BaLiAs (No. 194) was studied in r²SCAN, where its bulk modulus B equals 38 GPa.
Within r²SCAN, SrRhC2 (Amm2) is found to have a bulk modulus B of 112 GPa.